Calculated properties

CaCo₂GeC (Cmcm) by r2SCAN meta-GGA → energy of formation -0.21 eV per atom
CoIr₂ (Immm) by r2SCAN meta-GGA → energy of formation 0.05 eV per atom
AgNpBr₅ (C2/c) by r²SCAN+U → energy of formation -1.25 eV per atom
Ca2Zn5Sn (Cmcm) by r2SCAN meta-GGA → energy of formation -0.36 eV per atom
SrCu₂Al₃ (P6/mmm) by r2SCAN meta-GGA → energy of formation -0.32 eV per atom
SrCaPb₂Br₈ (P2/m) by r²SCAN+rVV10 → energy of formation -1.67 eV per atom
C12H12Fe2O8S2 (P-1) by r²SCAN+rVV10 → energy of formation -0.45 eV per atom
LiBaTaS₄ (P2₁/m) by r²SCAN+rVV10 → energy of formation -1.58 eV per atom
Co₃Te₈ (R3̄) by r2SCAN meta-GGA → energy of formation -0.10 eV per atom
Cs₄ICl₃ (Cmmm) by r²SCAN+rVV10 → energy of formation -2.15 eV per atom
CaNi4P3 (P4/mmm) by r2SCAN meta-GGA → energy of formation -0.76 eV per atom
Cs₅PaSe₅ (C2) by r²SCAN+rVV10 → energy of formation -1.47 eV per atom
Y5Co4Si10 (P4/mbm) by r2SCAN meta-GGA → energy of formation -0.68 eV per atom
Sc₆RhZn₂ (Immm) by r2SCAN meta-GGA → energy of formation -0.39 eV per atom
HfMn6Co6 (Immm) by r2SCAN meta-GGA → energy of formation -0.08 eV per atom
C₁₄H₈Cd₃N₁₀S₆ (P1̄) by r²SCAN+rVV10 → energy of formation 0.03 eV per atom